Formula	Symmetry	System	Functional	Remark	Result
InGaZnO4 in the amorphous phase	-	O atom (bonded to 1 Ga and 2 Zn; to 1 In, 1 Ga and 2 Zn without the defect; 3.02 Å from the defect) at an O vacancy (charge 0; the missing O was bonded to 1 Ga and 2 Zn; nearest metals Ga at 1.5 Å, Zn at 1.5 Å, Zn at 2.2 Å, Ga at 3.2 Å and Ga at 3.6 Å)	HSE06 on r2SCAN geometries	such values missed their lab check; a learned potential made the glass; the sign means little, as η is near 1	nuclear quadrupole coupling constant C_Q of ¹⁷O 3.62 MHz
the reaction RuO(EtCp)* → RuO* + (EtCp)* on Ru(0001)	-	-	optB88-vdW//rev-vdW-DF2	this method puts whole depositions too far uphill	reaction energy with each species adsorbed separately 0.04 eV
α-cristobalite SiO2(101) with 4.9 single silanols per nm²	-	C atom (in C7H19HfN2O; bonded to 2 H, N and C; one of 2 alike) of the adsorbed product of the step O-Hf(NEtMe)3* + MeOH → O-Hf(NEtMe)2(OMe)* + HNEtMe (earlier: Hf(NEtMe)4 binds at O-H and loses NEtMe as HNEtMe), coverage 0.61 per nm²	PBEsol ΔSCF on r2SCAN+rVV10 geometries	not checked against measurements; the product may have lower forms	C 1s XPS peak shift in binding energy, referenced to C with bonds to 2 H, N and C in Hf(NEtMe)4 vapour -0.31 eV
Mo(110) slab with a p(2×1) array of O adatoms in threefold-coordinated hollows (½ monolayer)	-	surface O atom (bonded to 3 Mo, and to Al of the adsorbate; 0.2 Å above the adsorbate-free surface's top heavy atom) beside intact adsorbed AlMe2Cl, adsorbed at an areal density of 0.89/nm²	r2SCAN+rVV10	at best metastable, as a reacted form is lower	shortest O–Mo bond length 2.09 Å; longest O-Mo bond distance 2.18 Å; O–Al(ads) bond length 1.83 Å
ferroelectric orthorhombic HfO2	-	Cr interstitial	r2SCAN	this charge state isn't settled	QTAIM charge of the Cr atom with the defect in the +6 charge state 2.20 e
β-Si3N4(0001) with 6.0 NH2 and 6.0 NH per nm²	-	etch step (*N)ZrF3 + H2O(g) → *NH + ZrF3(OH)(g) (H2O breaking the last Zr-N back bond; once the site has reacted with 2 HF; Zr in place of the reacting Si atom; the site also has a dative bond to *NH2), 1.50 nm² cell	rev-vdW-DF2//r2SCAN+rVV10	not checked against measurements	reactant adsorption energy (negative if bound) -0.48 eV; E(separated products) − E(separated reactants) 0.67 eV; energy of reaction from infinitely separated reactants to surface-bound products prior to desorption -0.85 eV; desorption energy E_des of the volatile product 1.52 eV
orthorhombic Ga3Zr2	Fdd2	r²SCAN geometry, c < a < b setting	PBEsol + Boltzmann transport with a constant mean free path	the same calculation in r2SCAN missed its lab check	295 K ordinary Hall coeff. (low field, B along a, − for electrons, + for holes) 3.94 ×10⁻¹⁰ m³/C; low-field Hall coefficient R_0 for H ∥ b at T = 295 K 1.32 ×10⁻¹⁰ m³/C; weak-field ordinary Hall constant at 295 K for a c-axis field (positive if hole-like) 8.85 ×10⁻¹⁰ m³/C; orientation-averaged normal Hall coefficient at 295 K (low field, negative for n-type conduction) 4.70 ×10⁻¹⁰ m³/C